Computed values

transition-state theory on ωB97M-V//r2SCAN+rVV10 run on GaN(0001) surface terminated by OH on three quarters of the top Ga and by H2O on the remaining quarter, reaction O-H* + MoF6 → O-MoF5* + HF, 1.05 nm² supercell, gas pressure 10 Pa (remark: not checked against measurements; the polar slab has an unscreened field; the slab has a lower form) finished: Arrhenius activation energy of desorption of the gaseous product (250 °C) = 0.72 eV, log10 of the rate constant of desorption of the gaseous product in s⁻¹ (250 °C) = 10.2
transition-state theory on optB88-vdW//r2SCAN+rVV10 run on amorphous SiO2 with 4.1 OH per nm², carrying the product of O-H* + Ru(cymene)(chd) → O-Ru(cymene)(chd·H)*, reaction Ru(cymene)(chd·H)* + H2 → Ru(chd·H)(H2)* + cymene (with further changes of bonds), 1.45 nm² cell, gas at 10 Pa (remark: not checked against measurements; one patch of a glass that a learned potential made; other bonds change too; the precursor's own reaction is doubtful; the slab has a lower form; with estimated vibrations) finished: Arrhenius activation energy of desorption of the gaseous product (250 °C) = 1.05 eV, log10 of the rate constant of desorption of the gaseous product in s⁻¹ (250 °C) = 7.5
transition-state theory on r2SCAN+rVV10 run on amorphous HfO2 with 6.7 OH per nm², reaction O-H* + LaCp3 → O-La(C5H5)2* + CpH (LaCp3 = tris(cyclopentadienyl)lanthanum), 1.19 nm² cell, gas at 10 Pa (remark: not checked against measurements; one patch of a glass that a learned potential made) finished: Arrhenius activation energy of desorption of the gaseous product (250 °C) = 0.41 eV, log10 of the prefactor of desorption of the gaseous product in s⁻¹ (250 °C) = 16.3, log10 of the rate constant of desorption of the gaseous product in s⁻¹ (250 °C) = 12.4
transition-state theory on rev-vdW-DF2//r2SCAN+rVV10 run on a-Si3N4 surface bearing 4.3 NH2 groups and 4.3 NH groups per nm², reaction NH2* + ethanedithiol → C2H5S2* + NH3 (ethanedithiol = 1,2-ethanedithiol), 1.16 nm² supercell, gas pressure 10 Pa (remark: not checked against measurements; its edge-sharing tetrahedra may be unusually reactive; one patch of a glass that a learned potential made; the slab has a lower form) finished: Arrhenius activation energy of desorption of the gaseous product (250 °C) = 0.38 eV, log10 of the rate constant of desorption of the gaseous product in s⁻¹ (250 °C) = 11.1
transition-state theory on r2SCAN+rVV10 run on pristine Mo(110), reaction C5H13O2Si* + H2 → C5H14O2Si + H* at a full inhibitor layer of trimethoxy(propyl)silane (bound by Si(nPr)(OMe)3 → SiC5H13O2* + CH2O* + ½ H2; 2.0 per nm²), 1.54 nm² supercell, gas pressure 10 Pa (remark: this method missed its lab check on layers' densities and losses; with estimated vibrations) finished: Arrhenius activation energy of desorption of the gaseous product (250 °C) = 1.73 eV, log10 of the prefactor of desorption of the gaseous product in s⁻¹ (250 °C) = 21.1, log10 of the rate constant of desorption of the gaseous product in s⁻¹ (250 °C) = 4.4
transition-state theory on HSE06-D3(BJ)//r2SCAN+rVV10 run on 4H-SiC(0001), with one H on each top Si atom, reaction Si-H* + Hf(NEtMe)4 → Si-Hf(NEtMe)3* + HNEtMe (Hf(NEtMe)4 = tetrakis(ethylmethylamido)hafnium), 1.56 nm² cell, gas at 10 Pa (remark: not checked against measurements; on the hexagonally stacked one of this polytype's two terraces) finished: Arrhenius activation energy of desorption of the gaseous product (250 °C) = 0.40 eV, log10 of the rate constant of desorption of the gaseous product in s⁻¹ (250 °C) = 12.1
transition-state theory on optB88-vdW//r2SCAN+rVV10 run on silicon (100) surface, 2×1 dimer reconstruction, with one chlorine atom on each dimer atom, reaction Ru(tmm)(CO)3 → Ru(tmm)(CO)2* + CO (Ru(tmm)(CO)3 = tricarbonyl(trimethylenemethane)ruthenium), 1.18 nm² supercell, gas pressure 10 Pa (remark: not checked against measurements) finished: Arrhenius activation energy of desorption of the gaseous product (250 °C) = 0.11 eV, log10 of the rate constant of desorption of the gaseous product in s⁻¹ (250 °C) = 12.3
transition-state theory on HSE06-D3(BJ)//r2SCAN+rVV10 run on amorphous MoO3 with 4.1 OH per nm² (a model of molybdenum's native oxide), carrying the product of Ru(chd)(CO)3 → Ru(chd)(CO)2* + CO, reaction Ru(chd)(CO)2* + H2 → Ru(chd)(CO)2(H2) (which leaves the surface), 1.46 nm² supercell, gas pressure 10 Pa (remark: not checked against measurements; its electronic state is in doubt; one patch of a glass that a learned potential made; the precursor's own reaction is doubtful) finished: Arrhenius activation energy of desorption of the gaseous product (250 °C) = 1.23 eV, log10 of the rate constant of desorption of the gaseous product in s⁻¹ (250 °C) = 4.8